Simulation summary

Crystal	Space group	Case	Functional	Remark	Surface energy γ [J m⁻²]
RuPtZnAl	F-43m, #216	(110) face, t_film = 8.5 Å	PET-MAD-S 1.6 (machine-learned potential)	-	2.0
Zr3Ni	Cmcm, #63	(110) face, t_film = 12.3 Å	HSEsol	doubtful: it includes the strain energy of another functional's geometry	2.1
Co2PtNi3	Amm2, #38	(010) face, t_film = 7.7 Å	EAM (force field)	-	2.4
VRh3Ga2	P4/mmm, #123	(110) face, t_film = 8.0 Å	HSE06	doubtful: it includes the strain energy of another functional's geometry	1.8
ScZr3Cu4	P4/mmm	(110) surface, 9.1 Å film	SevenNet-0 (machine-learned potential)	-	1.3
Mg3Hg2Se5	I-4m2, #119	(100) face, t_film = 6.4 Å	PBEsol	-	0.4
Y5InTe4	I4/m, #87	(001) face, t_film = 9.1 Å	r2SCAN+SOC	doubtful: it includes the strain energy of another functional's geometry	0.5
Sc4GaC2Sb	P-6m2, #187	(11-20) face, t_film = 6.6 Å	vdW-DF3-opt2	doubtful: it includes the strain energy of another functional's geometry	1.5
BaPt2GeBi	P21/m, #11	(010) face, t_film = 9.3 Å	PET-OMat-S (machine-learned potential)	-	0.5
Pt2AuAg3	P-3m1	(0001) surface, 7.1 Å film	PBEsol	-	1.2
SrS3	P-421m	(100) surface, 13.3 Å film	PBEsol	-	0.4
HfTa4Si3	I4/mcm, #140	(101) face, t_film = 11.3 Å	PBEsol	-	2.2
CuGaGe	F-43m, #216	(110) face, t_film = 8.2 Å	LDA	doubtful: it includes the strain energy of another functional's geometry	1.0
MoCoNi2	I4/mmm	(100) surface, 7.0 Å film	EAM (force field)	-	1.9
RbCo3O6	C2/m, #12	(010) face, t_film = 16.8 Å	r2SCAN	-	1.1
MgPt5Zn4	P4/mmm, #123	(101) face, t_film = 8.5 Å	HSE06	doubtful: it includes the strain energy of another functional's geometry	1.8
Zr3FeCu	C2/m, #12	(110) face, t_film = 9.1 Å	r2SCAN	-	2.0
Co2AgAl4	R3m	(11-20) surface, 7.0 Å film	PET-OMat-S (machine-learned potential)	-	1.3
ZrFe4Si2	P42/mnm, #136	(100) face, t_film = 6.8 Å	HSE06	doubtful: it includes the strain energy of another functional's geometry	2.3
Zr3Ti2N5	Immm, #71	(010) face, t_film = 4.4 Å	r2SCAN	-	1.5
La2Cu2Ga	P4/mbm, #127	(101) face, t_film = 7.0 Å	WC	doubtful: it includes the strain energy of another functional's geometry	1.3
In4GaP4As	I-4m2, #119	(100) face, t_film = 8.2 Å	r2SCAN	doubtful: it includes the strain energy of another functional's geometry	0.7
NaAlSe2	I-42d, #122	(110) face, t_film = 4.7 Å	HSE06	-	0.2
zinc hexafluorostannate	R-3, #148	(10-10) face, t_film = 7.6 Å	BEEF-vdW	doubtful: it includes the strain energy of another functional's geometry	0.7
Pd3Au2AgSn6	C2/m, #12	(100) face, t_film = 19.8 Å	HISS	doubtful: it includes the strain energy of another functional's geometry	1.0
NaLiCuF6	P312, #149	(11-20) face, t_film = 7.5 Å	HSE06	doubtful: it includes the strain energy of another functional's geometry	0.0
PdAl2	Fm-3m, #225	(110) face, t_film = 18.7 Å	PBEsol	-	1.4
Pb4SnSe2Te3	I4mm, #107	(100) face, t_film = 4.4 Å	PBEsol	-	0.2
K2MnCl4Br2	I4/mmm, #139	(101) face, t_film = 22.6 Å	r2SCAN+rVV10	doubtful: it includes the strain energy of another functional's geometry	0.2
CsRbY2Se4	P-6m2, #187	(11-20) face, t_film = 6.3 Å	HSE06	-	0.6
Rb4OBr2	I4/mmm	(001) surface, 8.5 Å film	LDA	-	0.1
TaCuZn2	P4mm, #99	(110) face, t_film = 5.9 Å	HISS+SOC	doubtful: it includes the strain energy of another functional's geometry	2.0